- SrPt3P [I4mm], on the lattice of CaPt3P: DFT-PBEsol computed band gap 0.00 eV; vs lab value: unstrained SrPt3P (P4/nmm): band gap 0 eV (a metal, no gap)
- Ag2HgCl3I [P1, triclinic]: DFT (LDA) computed smallest direct gap 1.131 eV